Computed values

* gas-phase EI fragmentation pathway GaCl₃(OH₂) + e⁻ → GaCl₂(OH₂) + Cl⁺ + 2e⁻: ωB97M-V//ωB97X-D3(BJ) (remark: not checked against measurements) Eth (thermochemical, 0 K) 17.29 eV